{"formula": "SnTe", "sg": "Pnma, orthorhombic", "case": "uniaxially strained by +1% along [010]", "lab value": "unstrained SnTe (rock-salt, Fm-3m): band gap = 0.3 eV (0 K, direct)", "xc": "DFT-HSE06", "theoretical smallest direct gap [eV]": 0.909}